DFT results

- Ag2Nb3TeSe6 in Amm2: r2SCAN absorptive part of the interband relative permittivity at 0.5 eV 1.9, absorptive part of the interband relative permittivity at 0.75 eV 0.34, absorptive part of the interband relative permittivity at 1 eV 0.50, absorptive part of the interband relative permittivity at 1.25 eV 3.5, absorptive part of the interband relative permittivity at 1.5 eV 9.2, absorptive part of the interband relative permittivity at 2 eV 9.6
- KPu4S8 in C2/m: r2SCAN+rVV10 total magnetic moment per atom 1.3 Bohr magnetons per atom
- AuGaY in Pnma: r2SCAN mean Bader charge on yttrium atoms 1.76 e, mean Bader charge on gold atoms -1.62 e, mean Bader charge on gallium atoms -0.14 e
- BiCl3 in P-31m: r2SCAN shifted to the HSE06 gap + SOC n_⊥c (λ = 589 nm) 2.29, refractive index at 589 nm for light polarized along c 2.20
- Ni2O6PoRb2 in C2/m: r2SCAN+U minimum polonium–oxygen bond distance d_min 2.07 angstrom, minimum nickel–oxygen bond distance d_min 2.11 angstrom, minimum rubidium–oxygen bond distance d_min 2.79 angstrom
- CaInIrSn in Amm2: r2SCAN heat of formation -0.6 eV/atom
- Pt3Rh3V2 in Pmmm: r2SCAN total magnetic moment per atom 0.1 Bohr magnetons per atom
- CrGeNi14 in P4/mmm: r2SCAN mean Bader charge on chromium atoms 0.83 e, mean Bader charge on nickel atoms -0.07 e, mean Bader charge on germanium atoms 0.17 e
- C2HgO6Rb2 in C2/m: r2SCAN minimum carbon–oxygen bond distance d_min 1.26 angstrom, minimum mercury–oxygen bond distance d_min 2.27 angstrom, minimum rubidium–oxygen bond distance d_min 2.84 angstrom
- Cl4GaHg in P-1: r2SCAN+rVV10 occupation n_5d per Hg atom 10, Hg 5d-band center vs. VBM (occupied states) -5.12 eV, occupation n_4s per Ga atom 0.9, Ga 4s-band center vs. VBM (occupied states) -8.32 eV, occupation n_4p per Ga atom 1.5, occupation n_3p per Cl atom 5.4
- BeKScSe3 in Cmcm: r2SCAN E_above_hull 6 meV/atom, cohesive energy E_c 4.27 eV/atom, mass per unit volume 3.77 g/cm³
- GaGe4Ni2Y4 in C2/m: r2SCAN mean interband ε″ (800–2500 nm) 29
- Ni3CuC in Pm-3m: r2SCAN heat of formation 0.1 eV/atom
- AlHfMn4 in F-43m: r2SCAN d_NN(Mn–Mn) 2.45 angstrom, minimum manganese–aluminum bond distance d_min 2.90 angstrom, minimum hafnium–manganese bond distance d_min 2.91 angstrom
- AcPdTeO6 in P-31c: r2SCAN V_zz at the Ac nucleus -26.9 ×10²¹ V/m², EFG asymmetry parameter η at the Ac site 0.18, V_zz at the Te nucleus -2.96 ×10²¹ V/m², EFG asymmetry parameter η at the Te site 0.84, V_zz at the O nucleus -11.7 ×10²¹ V/m², EFG asymmetry parameter η at the O site 0.65
- CaY2ZrAs4 in P2/m: r2SCAN heat of formation -1.6 eV/atom